At the DFT-r2SCAN level, tetragonal Pd5Ag3Sn2 (space group I4/m, no. 87) shows a formation energy of -0.34 eV per atom.
At the DFT-r2SCAN level, Na3LiBi2 (space group P321) shows a formation energy of -0.49 eV per atom.